r2SCAN, against HSE06's band edges run on orthorhombic K₂NaInSb₂ (Ibam), interstitial hydrogen (Hᵢ) finished: donor level below the CBM = 0.33 eV, E_A − E_V = 0.83 eV, ionization energy of the deepest defect level, measured from the nearer band edge = 0.33 eV, defect formation energy of interstitial hydrogen in the +1 charge state for E_F at the top of the valence band = 0.81 eV
r2SCAN, against HSE06's band edges run on NaCaScSe3 (C2/m), As on Se's site finished: donor level below the CBM = 2.23 eV, E_A − E_V = 0.88 eV, ionization energy of the deepest defect level, measured from the nearer band edge = 0.88 eV, peak position of the acceptor luminescence band = 1.12 eV, classical capture barrier height in the configuration coordinate diagram = 0.74 eV
r2SCAN, against HSE06's band edges run on monoclinic BeAl₃₅C₂₆As (Cm), interstitial hydrogen (Hᵢ) finished: donor level below the CBM = 0.59 eV, E_A − E_V = 0.69 eV, ionization energy of the deepest defect level, measured from the nearer band edge = 0.59 eV, defect formation energy of interstitial hydrogen in the +1 charge state for E_F at the top of the valence band = 0.48 eV
r2SCAN+rVV10, against HSE06's band edges run on cubic MoSeI (F4̄3m), interstitial hydrogen (Hᵢ) finished: donor level below the CBM = 0.71 eV, E_A − E_V = 1.07 eV, ionization energy of the deepest defect level, measured from the nearer band edge = 0.71 eV, defect formation energy of interstitial hydrogen in the +1 charge state for E_F at the top of the valence band = 1.11 eV
r2SCAN, against HSE06's band edges run on YTa3O9 (P21/m), interstitial Cu finished: donor level below the CBM = 0.08 eV, ionization energy of the deepest defect level, measured from the nearer band edge = 2.27 eV
r2SCAN, against HSE06's band edges run on monoclinic BaB₅C₂N₂H₃ (Cm), beryllium dopant on a boron site (Be_B) finished: donor level below the CBM = 1.26 eV, E_A − E_V = 1.36 eV, ionization energy of the deepest defect level, measured from the nearer band edge = 1.26 eV
a hydrogen-like model (on r2SCAN's band mass) run on triclinic Ga₉As₈N (P1), interstitial hydrogen (Hᵢ) (remark: a hydrogen-like estimate) finished: donor level below the CBM = 0.01 eV, ionization energy of the deepest defect level, measured from the nearer band edge = 0.01 eV
r2SCAN+rVV10, against HSE06's band edges run on orthorhombic MgIn₂Sb₂Te (Cmc2₁), interstitial hydrogen (Hᵢ) finished: donor level below the CBM = 0.62 eV, E_A − E_V = 0.66 eV, ionization energy of the deepest defect level, measured from the nearer band edge = 0.62 eV, defect formation energy of interstitial hydrogen in the +1 charge state for E_F at the top of the valence band = 1.06 eV